DFT (r2SCAN) gives Ca2LaP2 in I4mm a magnetic moment of 0.19 μB/atom. DFT (PBE) predicts that Ag₂TeSe in No. 29 has a magnetic moment of 0.00 μB/atom. hybrid DFT (HSE06) predicts that NaHfF₅ in No. 42 has a magnetic moment of 0.00 μB/atom. hybrid DFT (HSE06) predicts that double perovskite LiLa₂SbO₆ has a magnetic moment of 0.00 μB/atom. DFT (r2SCAN) predicts that Cs₂Zn₃Al₃P₆ in No. 155 has a magnetic moment of 0.00 μB/atom. DFT (r2SCAN) gives EuOs₂Ge₂ in No. 139 a magnetic moment of 1.38 μB/atom. DFT (r2SCAN) gives copper(I) oxide in No. 227 a magnetic moment of 0.00 μB/atom. PBE0 gives scheelite-type thorium germanate a magnetic moment of 0.00 μB/atom.